Calculated properties

| crystal | space group | case | method | remark | result |
|---|---|---|---|---|---|
| polar Pca2_1 Hf₀.₅Zr₀.₅O₂(001) slab between the (110) faces of two molybdenum electrodes shorted together | - | 8 cation planes thick, ordered alloy, bcc Mo strained to fit the film, abrupt single-domain model, polarization counted from cubic fluorite, polarized from bottom to top, with one O vacancy between cation planes 1 and 2 from the bottom, on a site that is threefold in the bulk, one per 79 Å², neutral cell | r2SCAN+rVV10 | not checked against measurements | distance from the removed atom's site to the nearest zirconium after ionic relaxation 2.38 Å; distance from the removed atom's site to the nearest oxygen after ionic relaxation 2.24 Å; distance from the removed atom's site to the nearest hafnium after ionic relaxation 2.28 Å |
| gas-phase dissociation MoO2EtCl → Mo(O)EtCl + O | - | - | B2GP-PLYP-D3(BJ)//ωB97X-D3(BJ) | not checked against measurements; a ground state's spin is unsure | D_0 6.72 eV |
| beta-Si3N4 | P63/m | P on Si's site next to interstitial H, in its lowest form at each charge | HSE06 | not checked against measurements | change in defect formation energy at -1.5% volumetric strain under hydrostatic deformation, charge state 0 52 meV; change in defect formation energy at +1.5% volumetric strain under hydrostatic deformation, charge state 0 -62 meV; change in defect formation energy at -2% biaxial strain in the (001) plane for charge state 0 337 meV; change in defect formation energy at +2% biaxial strain in the (001) plane for charge state 0 -418 meV; ΔE_form (-1% strain, uniaxial stress ∥ [100], q = 0, most stable orientation) 26 meV; ΔE_form (+1% strain, uniaxial stress ∥ [100], q = 0, most stable orientation) -64 meV |
| gas-phase reaction Y(OtBu)3 + NH3 → Y(NH2)(OtBu)2 + tBuOH | - | - | PBE0-D3(BJ) | - | magnitude of the imaginary frequency at the transition state 488 1/cm; breaking N-H bond length in the transition state 1.476 Å; breaking Y-O bond length in the transition state 2.287 Å; length of the incipient O-H bond at the first-order saddle point 1.108 Å; length of the incipient Y-N bond at the first-order saddle point 2.309 Å |
| the first transition state in the aqueous cleavage of the Si-Si bond of Si(SiH3)(OH)2-SiH3 (a cluster model of silicon) by water (helped by F⁻) | - | 3 further explicit waters, etchant at 1 mol/L, associative path; at this point: Si-O forms and H transfer | ωB97M-V/SMD//B3LYP-D4 | - | bond order (Wiberg) of the Si–Si linkage to the departing fragment 0.92; IAO charge on the central Si atom 1.08 e; partial charge on the leaving silicon from intrinsic atomic orbital analysis 0.31 e; Wiberg index of the developing Si···O bond 0.30 |
| a-InGaZnO₄ (cooling rate 270 K/ps) | - | O atom (neighbours Ga at 1.82 Å (which has 4 O), In at 2.03 Å (4 O), Zn at 2.18 Å (3 O); 1.95 Å from the defect) at an O vacancy holding one H (charge 0; as H on metal; the missing O was bonded to 1 In, 1 Ga and 1 Zn; nearest metals Zn at 1.4 Å, Ga at 2.0 Å, In at 3.0 Å, In at 3.2 Å and Ga at 3.3 Å) | HSE06 on r2SCAN geometries | not checked against measurements; a learned potential made the glass; it may ionize in a larger cell; this form is never the stable one in HSE06 | isotropic hyperfine interaction constant of the ¹⁷O nucleus -49.8 MHz; smallest-magnitude ¹⁷O A-tensor principal component -31.2 MHz; oxygen-17 principal hyperfine parameter A of intermediate magnitude -31.6 MHz; largest-magnitude principal value of the ¹⁷O hyperfine tensor -86.6 MHz |
| HfZrO4 | Pc | La on Hf's site, polar orthorhombic phase, Hf and Zr in alternate (001) planes, charge +1, spin 1, about C1 symmetry, nucleus: Hf with 7 O at 2.02 to 2.25 Å, 7.2 Å from the atom with the most spin | r2SCAN on HSE06 geometries | a lower, rearranged state exists; the defect's images may have set the spin's place | Voronoi spin population of the atom -0.011 electrons |
| otherwise H-terminated Si(110) | - | band of the Si-H stretch of SiH bonded to Ge and two Si (one mode per cell) at the reacting site after the step SiH4(g) → SiH3* + H* (at two bonded surface atoms (bare Ge and bare Ge)), 1.3 nm² cell | PBEsol | not checked against measurements; the product may have lower forms; rough, from few k-points | IR band intensity per simulation cell (sum over both field directions parallel to the surface) 62 km/mol |
| free-standing (100) slab of monoclinic (P21/c) HfO₂ with 6 cation layers | - | bare | r2SCAN+rVV10 | not checked against measurements | average Bader charge on the cations of cation plane 1, counting inwards from the surface (mean of the two sides) 2.57 e; average Bader charge on the cations of cation plane 2, counting inwards from the surface (mean of the two sides) 2.64 e; average Bader charge on the cations of cation plane 3, counting inwards from the surface (mean of the two sides) 2.65 e |
| an extra Al atom in amorphous AlN | - | charge +1, Fermi level at mid-gap, mean over cells' lowest sites | r2SCAN | not checked against measurements; a learned potential made the glass; an electronic state is unsure | solution energy relative to bulk Al 0.12 eV; solution energy with a gas-phase Al atom as reference -3.47 eV |
| He + Mo system (two neutral atoms in free space) | - | lowest electronic state found, relative to the separate atoms | scalar-relativistic CCSD(T) | not checked against measurements | interatomic potential energy U(r) at r = 0.7 Å 73.20 eV; interatomic potential energy U(r) at r = 0.8 Å 46.23 eV; interatomic potential energy U(r) at r = 0.9 Å 30.15 eV; interatomic potential energy U(r) at r = 1 Å 19.84 eV; interatomic potential energy U(r) at r = 1.1 Å 12.96 eV; interatomic potential energy U(r) at r = 1.2 Å 8.530 eV |
| gas-phase reaction Fe(hfac)2 + H2O → Fe(OH)(hfac) + Hhfac | - | hfac: hexafluoroacetylacetonato | ωB97M-V//PBE0-D3(BJ) | not checked against measurements | reaction enthalpy ΔH_r at T = 298 K 117.1 kJ mol⁻¹; reaction free energy at 298 K and 1 bar 98 kJ mol⁻¹; reaction free energy at 500 K and 1 bar 83 kJ mol⁻¹; reaction free energy at 700 K and 1 bar 67 kJ mol⁻¹ |
| β-Ga₂O₃ | C2/m | substitutional Mg impurity at the Ga site (Mg_Ga), on the Ga site with 6 O neighbours at a mean 2.00 Å, net spin 1 μB at charge 0 and 0 μB at charge -1 | HSE06 | the host also self-traps holes; this level is far from its measurements; such energies were too low in their lab check | vertical photoionisation energy for hole release from charge state 0 2.14 eV |
| the reaction Ta(NH)Br2* → Ta(HBr)NBr* on N-terminated ε-TaN(10-11) | - | - | optB88-vdW//rev-vdW-DF2 | this method puts whole depositions too far uphill | reaction energy with each species adsorbed separately 2.27 eV |
| alpha-quartz GeO2 | P3121 | interstitial H, charge 0, spin 1/2, about C1 symmetry, nucleus: Ge with 4 O at 1.73 to 1.75 Å, 3.21 Å from the atom with the most spin | r2SCAN on HSE06 geometries | this charge is never the stable one; the isotropic part lacks core polarization | isotropic ⁷³Ge hyperfine constant -45.7 MHz; anisotropic ⁷³Ge hyperfine coupling constant b (A∥ = a + 2b) -0.97 MHz |
| alpha-Al2O3 | R-3c | As on Al's site, in its lowest form at each charge | r2SCAN | not checked against measurements | relaxation volume of the defect with charge +2, electron chemical potential at the VBM 3.0 Å3; relaxation volume at charge +2, Fermi level at the bottom of the conduction band 18.9 Å3; change in formation energy per unit tensile biaxial strain in the (001) plane for charge state +2 with the Fermi level at the valence band maximum 93 meV/%; formation energy strain slope, uniaxial tension ∥ [100], q = +2, E_F − E_VBM = 0 33 meV/% |
| SiC | P6₃mc | sulfur substituting for silicon at a (0001) quadruple Shockley-type stacking fault, (4,4) in Zhdanov notation,, 4H polytype, Zhdanov numbers counted towards the Si face, charge 0 | r2SCAN (VASP) | - | relaxation volume far from the fault 3.9 Å3 |
| Si + Cd system (two neutral atoms in free space) | - | lowest electronic state found | scalar-relativistic r2SCAN | - | HOMO eigenvalue at an interatomic distance of 1.1 Å -5.45 eV; HOMO eigenvalue at an interatomic distance of 1.2 Å -5.57 eV; HOMO eigenvalue at an interatomic distance of 1.3 Å -5.67 eV; HOMO eigenvalue at an interatomic distance of 1.4 Å -5.75 eV; HOMO eigenvalue at an interatomic distance of 1.5 Å -5.63 eV; HOMO eigenvalue at an interatomic distance of 1.6 Å -5.51 eV |
| gas-phase dissociative electron attachment e⁻ + HfPh(OMe)3 → Hf(OMe)3⁻ + Ph | - | - | ωB97M-V//ωB97X-D3(BJ) | not checked against measurements | 0 K thermochemical threshold energy 3.57 eV |
| substitutional Cl at the O site in a-InGaZnO with In:Ga:Zn = 2:3:1 | - | at an O site originally bonded to Ga at 1.84 Å, Ga at 1.85 Å, In at 2.16 Å | r2SCAN | a learned potential made the glass; not checked against measurements; one site in one model; the ion has left its site, so it's more like an interstitial near a neutral vacancy | trap depth E_c − E_t (-/+) -0.49 eV |
| O interstitial in an amorphous In-Ga mixed oxide (In:Ga = 1:2 by moles of metal) | - | at a site where it rests at charge 0 as a peroxide ion, with O bonded to Ga at 1.97 Å, Ga at 1.99 Å, and O bonded to Ga at 2.13 Å, In at 2.23 Å | HSE06 | a learned potential made the glass; not checked against measurements, and a related check on crystals missed; the RPA puts such levels lower in energy; one site in one model | trap depth E_c − E_t (2-/0) 1.00 eV |
| amorphous gallium zinc oxide with an atomic Ga:Zn ratio of 1:2 | - | O atom (bonded to 1 Ga and 2 Zn; 3.08 Å from the defect) at an O vacancy holding one H (charge +1; as H on metal; the missing O was bonded to 4 Zn; nearest metals Zn at 1.8 Å, Zn at 2.0 Å, Zn at 2.5 Å, Zn at 3.0 Å and Ga at 3.0 Å) | r2SCAN | not checked against measurements; a learned potential made the glass; without the cell's charged background, about 0.2 eV higher per unit of positive charge; with the core hole its sign may differ | initial-state chemical shift of the O 1s binding energy from its mean in the defect-free film -0.12 eV; ΔE_B(O 1s, initial state) with respect to the same site in the defect-free cell -0.15 eV |
| one K atom on free-standing pristine monolayer 1T-HfSe2 | - | - | r2SCAN+rVV10 | not checked against measurements; may not be converged | permeation barrier across the sheet, referenced to the landing site 6.34 eV |
| O-deficient, Ag-doped monoclinic ZrO₂ (P21/c), 6.25% of cation sites holding Ag and 4.69% of O sites empty for charge neutrality | - | stress-free, one quasi-random Zr30Ag2O61 cell | HSE06 | not checked against measurements | calculated band-gap energy (counting any defect levels) 3.86 eV |